Calculated properties

Task: estimate the PET-OMAD-S (machine-learned potential) result for monoclinic K<sub>2</sub>ZnCdSTe<sub>2</sub> in Cm.
Answer: arithmetic mean of the Voigt and Reuss shear moduli 8.51 GPa, Hill Young's modulus E<sub>H</sub> 22.39 GPa, highest zone-center phonon frequency of the computed cell 340.8 cm⁻¹, K<sub>2</sub>Cd<sub>2</sub>STe<sub>2</sub>–K<sub>2</sub>Zn<sub>2</sub>STe<sub>2</sub> mixing energy (C2/m endmembers as reference) 5.286 meV/atom, Poisson's ratio from the Hill-averaged bulk and shear moduli 0.316 and polycrystalline longitudinal elastic wave velocity v<sub>l</sub> 2.749 km s⁻¹

Q: What does MACE-MPA-0 (machine-learned potential) give for RbCd4P2Bi in R-3m?
A: The arithmetic mean of the Voigt and Reuss shear moduli is 14.61 GPa, the Hill Young's modulus E<sub>H</sub> is 38.25 GPa, the elastic stiffness constant C<sub>11</sub> is 61.19 GPa, the elastic stiffness constant C<sub>12</sub> is 29.15 GPa, the elastic stiffness constant C<sub>13</sub> is 21.15 GPa and the elastic stiffness constant C<sub>33</sub> is 42.96 GPa.

Q: What does PET-OMAD-S (machine-learned potential) give for cubic hafnium titanium carbide Hf<sub>3</sub>TiC<sub>4</sub> in Pm-3m?
A: The arithmetic mean of the Voigt and Reuss shear moduli is 158.2 GPa, the Hill Young's modulus E<sub>H</sub> is 387.5 GPa, the elastic stiffness constant C<sub>11</sub> is 518.2 GPa, the elastic stiffness constant C<sub>12</sub> is 92.74 GPa, the elastic stiffness constant C<sub>44</sub> is 129.5 GPa and the Poisson's ratio from the Hill-averaged bulk and shear moduli is 0.225.

Task: estimate the SevenNet-l3i5 (machine-learned potential) result for Ta3Nb2Rh in P4/mmm.
Answer: arithmetic mean of the Voigt and Reuss shear moduli 38.27 GPa, Hill Young's modulus E<sub>H</sub> 108.2 GPa, elastic stiffness constant C<sub>11</sub> 267.4 GPa, elastic stiffness constant C<sub>12</sub> 192.6 GPa, elastic stiffness constant C<sub>13</sub> 183.3 GPa and elastic stiffness constant C<sub>33</sub> 241.6 GPa

Task: estimate the PET-OMat-S (machine-learned potential) result for ScZnIn2 in P4/mmm.
Answer: arithmetic mean of the Voigt and Reuss shear moduli 32.63 GPa, Hill Young's modulus E<sub>H</sub> 83.21 GPa, elastic stiffness constant C<sub>11</sub> 104.8 GPa, elastic stiffness constant C<sub>12</sub> 46.33 GPa, elastic stiffness constant C<sub>13</sub> 37.91 GPa and elastic stiffness constant C<sub>33</sub> 101.4 GPa

Q: What does PET-OMAD-S (machine-learned potential) give for La3Al in Pm-3m?
A: The arithmetic mean of the Voigt and Reuss shear moduli is 16.90 GPa, the Hill Young's modulus E<sub>H</sub> is 44.59 GPa, the elastic stiffness constant C<sub>11</sub> is 62.35 GPa, the elastic stiffness constant C<sub>12</sub> is 30.48 GPa, the elastic stiffness constant C<sub>44</sub> is 17.57 GPa and the Poisson's ratio from the Hill-averaged bulk and shear moduli is 0.319.

Task: estimate the PET-OMat-S+D3(BJ) (machine-learned potential) result for CsRbPb2I6 in Pmn21.
Answer: arithmetic mean of the Voigt and Reuss shear moduli 6.82 GPa, Hill Young's modulus E<sub>H</sub> 17.66 GPa, Poisson's ratio from the Hill-averaged bulk and shear moduli 0.295, polycrystalline longitudinal elastic wave velocity v<sub>l</sub> 2.096 km s⁻¹, transverse sound velocity v<sub>t</sub> of the polycrystalline aggregate 1.130 km s⁻¹ and elastic Debye temperature θ<sub>D</sub> 106.9 K

Q: What does MACE-MPA-0 (machine-learned potential) give for Ta2Nb2Au in C2/m?
A: The arithmetic mean of the Voigt and Reuss shear moduli is 52.58 GPa, the Hill Young's modulus E<sub>H</sub> is 143.5 GPa, the highest zone-center phonon frequency of the computed cell is 166.0 cm⁻¹, the Ta<sub>4</sub>Au–Nb<sub>4</sub>Au mixing energy (I4/m endmembers as reference) is -2.315 meV/atom, the Poisson's ratio from the Hill-averaged bulk and shear moduli is 0.365 and the polycrystalline longitudinal elastic wave velocity v<sub>l</sub> is 4.243 km s⁻¹.

Task: estimate the PET-OMat-S (machine-learned potential) result for orthorhombic Gd<sub>4</sub>P<sub>3</sub>Sb in Cmmm.
Answer: arithmetic mean of the Voigt and Reuss shear moduli 42.27 GPa, Hill Young's modulus E<sub>H</sub> 105.9 GPa, Poisson's ratio from the Hill-averaged bulk and shear moduli 0.253, polycrystalline longitudinal elastic wave velocity v<sub>l</sub> 4.297 km s⁻¹, transverse sound velocity v<sub>t</sub> of the polycrystalline aggregate 2.472 km s⁻¹ and elastic Debye temperature θ<sub>D</sub> 278.4 K

Task: estimate the PET-OMAD-S (machine-learned potential) result for orthorhombic W-Ru-Cu compound W<sub>2</sub>Ru<sub>3</sub>Cu<sub>3</sub> in Amm2.
Answer: arithmetic mean of the Voigt and Reuss shear moduli 103.2 GPa, Hill Young's modulus E<sub>H</sub> 273.8 GPa, Poisson's ratio from the Hill-averaged bulk and shear moduli 0.326, polycrystalline longitudinal elastic wave velocity v<sub>l</sub> 5.426 km s⁻¹, transverse sound velocity v<sub>t</sub> of the polycrystalline aggregate 2.758 km s⁻¹ and elastic Debye temperature θ<sub>D</sub> 389.6 K

Q: What does PBE0 give for rhombohedral Ca<sub>3</sub>SeO<sub>6</sub> in R-3?
A: The arithmetic mean of the Voigt and Reuss shear moduli is 61.37 GPa, the Hill Young's modulus E<sub>H</sub> is 158.0 GPa, the elastic stiffness constant C<sub>11</sub> is 230.7 GPa, the elastic stiffness constant C<sub>12</sub> is 83.89 GPa, the elastic stiffness constant C<sub>13</sub> is 64.76 GPa and the elastic stiffness constant C<sub>33</sub> is 227.2 GPa.

Q: What does PET-OMAD-S (machine-learned potential) give for MgGeN2 in R-3m?
A: The arithmetic mean of the Voigt and Reuss shear moduli is 152.8 GPa, the Hill Young's modulus E<sub>H</sub> is 362.9 GPa, the elastic stiffness constant C<sub>11</sub> is 460.9 GPa, the elastic stiffness constant C<sub>12</sub> is 117.7 GPa, the elastic stiffness constant C<sub>13</sub> is 36.26 GPa and the elastic stiffness constant C<sub>33</sub> is 445.9 GPa.

Q: What does rVV10 give for YBiS2Se in P2/m?
A: The arithmetic mean of the Voigt and Reuss shear moduli is 18.58 GPa, the Hill Young's modulus E<sub>H</sub> is 47.47 GPa, the highest zone-center phonon frequency of the computed cell is 258.3 cm⁻¹, the Bi<sub>2</sub>S<sub>2</sub>Se–Y<sub>2</sub>S<sub>2</sub>Se mixing energy (R-3m endmembers as reference) is 13.08 meV/atom and the Poisson's ratio from the Hill-averaged bulk and shear moduli is 0.278.

Q: What does GFN1-xTB (tight binding) give for trigonal Ga<sub>2</sub>Al<sub>2</sub>P<sub>3</sub>Sb in P3m1?
A: The arithmetic mean of the Voigt and Reuss shear moduli is 27.29 GPa, the Hill Young's modulus E<sub>H</sub> is 72.12 GPa, the elastic stiffness constant C<sub>11</sub> is 113.5 GPa, the elastic stiffness constant C<sub>12</sub> is 50.51 GPa, the elastic stiffness constant C<sub>13</sub> is 35.50 GPa and the elastic stiffness constant C<sub>33</sub> is 136.4 GPa.

Q: What does PET-OMat-S (machine-learned potential) give for hexagonal W<sub>6</sub>Ge<sub>2</sub>P in P-62m?
A: The arithmetic mean of the Voigt and Reuss shear moduli is 79.20 GPa, the Hill Young's modulus E<sub>H</sub> is 214.8 GPa, the elastic stiffness constant C<sub>11</sub> is 346.2 GPa, the elastic stiffness constant C<sub>12</sub> is 213.0 GPa, the elastic stiffness constant C<sub>13</sub> is 195.0 GPa and the elastic stiffness constant C<sub>33</sub> is 338.1 GPa.

Task: estimate the MACE-MPA-0 (machine-learned potential) result for tetragonal barium lanthanum titanium oxide BaLaTi<sub>2</sub>O<sub>5</sub> in P4/mmm.
Answer: arithmetic mean of the Voigt and Reuss shear moduli 74.78 GPa, Hill Young's modulus E<sub>H</sub> 192.8 GPa, elastic stiffness constant C<sub>11</sub> 293.4 GPa, elastic stiffness constant C<sub>12</sub> 136.3 GPa, elastic stiffness constant C<sub>13</sub> 90.23 GPa and elastic stiffness constant C<sub>33</sub> 196.0 GPa

Q: What does PET-OMAD-S (machine-learned potential) give for Sr4MgTe5 in R-3m?
A: The arithmetic mean of the Voigt and Reuss shear moduli is 20.72 GPa, the Hill Young's modulus E<sub>H</sub> is 52.31 GPa, the elastic stiffness constant C<sub>11</sub> is 60.76 GPa, the elastic stiffness constant C<sub>12</sub> is 22.63 GPa, the elastic stiffness constant C<sub>13</sub> is 26.08 GPa and the elastic stiffness constant C<sub>33</sub> is 58.76 GPa.

Task: estimate the PET-OMAD-S (machine-learned potential) result for Ca6S5Te in C2/m.
Answer: arithmetic mean of the Voigt and Reuss shear moduli 35.97 GPa, Hill Young's modulus E<sub>H</sub> 88.28 GPa, Poisson's ratio from the Hill-averaged bulk and shear moduli 0.227, polycrystalline longitudinal elastic wave velocity v<sub>l</sub> 5.754 km s⁻¹, transverse sound velocity v<sub>t</sub> of the polycrystalline aggregate 3.418 km s⁻¹ and elastic Debye temperature θ<sub>D</sub> 392.0 K

Q: What does MACE-MPA-0 (machine-learned potential) give for triclinic platinum lead germanide Pt<sub>10</sub>PbGe in P-1?
A: The arithmetic mean of the Voigt and Reuss shear moduli is 25.86 GPa, the Hill Young's modulus E<sub>H</sub> is 74.17 GPa, the Poisson's ratio from the Hill-averaged bulk and shear moduli is 0.434, the polycrystalline longitudinal elastic wave velocity v<sub>l</sub> is 3.437 km s⁻¹, the transverse sound velocity v<sub>t</sub> of the polycrystalline aggregate is 1.174 km s⁻¹ and the elastic Debye temperature θ<sub>D</sub> is 156.3 K.

Task: estimate the PET-OMat-S (machine-learned potential) result for Ga3AlSeS5 in Cm.
Answer: arithmetic mean of the Voigt and Reuss shear moduli 20.66 GPa, Hill Young's modulus E<sub>H</sub> 49.62 GPa, highest zone-center phonon frequency of the computed cell 491.0 cm⁻¹, Poisson's ratio from the Hill-averaged bulk and shear moduli 0.201, polycrystalline longitudinal elastic wave velocity v<sub>l</sub> 4.031 km s⁻¹ and transverse sound velocity v<sub>t</sub> of the polycrystalline aggregate 2.466 km s⁻¹

Q: What does LDA give for tetragonal Hg<sub>2</sub>Cd<sub>2</sub>Se<sub>3</sub>Te in P-4m2?
A: The arithmetic mean of the Voigt and Reuss shear moduli is 15.01 GPa, the Hill Young's modulus E<sub>H</sub> is 41.27 GPa, the elastic stiffness constant C<sub>11</sub> is 80.11 GPa, the elastic stiffness constant C<sub>12</sub> is 36.54 GPa, the elastic stiffness constant C<sub>13</sub> is 48.75 GPa and the elastic stiffness constant C<sub>33</sub> is 64.51 GPa.

Q: What does MACE-MPA-0+D3(BJ) (machine-learned potential) give for monoclinic Zn<sub>3</sub>In<sub>3</sub>AsP<sub>2</sub>Te<sub>3</sub> in Cm?
A: The arithmetic mean of the Voigt and Reuss shear moduli is 22.04 GPa, the Hill Young's modulus E<sub>H</sub> is 58.95 GPa, the highest zone-center phonon frequency of the computed cell is 327.2 cm⁻¹, the ZnInAsTe–ZnInPTe mixing energy (R3m endmembers as reference) is -4.691 meV/atom, the Poisson's ratio from the Hill-averaged bulk and shear moduli is 0.337 and the polycrystalline longitudinal elastic wave velocity v<sub>l</sub> is 4.099 km s⁻¹.

Task: estimate the PET-MAD-S 1.6 (machine-learned potential) result for rhombohedral Na<sub>2</sub>SnGeCl<sub>6</sub> in R3.
Answer: arithmetic mean of the Voigt and Reuss shear moduli 3.83 GPa, Hill Young's modulus E<sub>H</sub> 9.78 GPa, highest zone-center phonon frequency of the computed cell 300.9 cm⁻¹, NaGeCl<sub>3</sub>–NaSnCl<sub>3</sub> mixing energy (R3c endmembers as reference) 1.773 meV/atom, Poisson's ratio from the Hill-averaged bulk and shear moduli 0.276 and polycrystalline longitudinal elastic wave velocity v<sub>l</sub> 2.250 km s⁻¹

Q: What does vdW-DF2 give for hexagonal CsBaCO<sub>3</sub>F in P-6m2?
A: The arithmetic mean of the Voigt and Reuss shear moduli is 16.26 GPa, the Hill Young's modulus E<sub>H</sub> is 42.80 GPa, the elastic stiffness constant C<sub>11</sub> is 67.07 GPa, the elastic stiffness constant C<sub>12</sub> is 31.97 GPa and the elastic stiffness constant C<sub>13</sub> is 19.54 GPa.